DFT results

We ran r2SCAN+D3(BJ) on tin vanadium platinum sulfide (SnVPtS₆) (Cm) (remark: doubtful: the cell and its end members may not have kept one structure) and found that its mixing enthalpy with respect to C2/m SnPt₂S₆ and C2/m SnV₂S₆ is 35.86 meV atom⁻¹.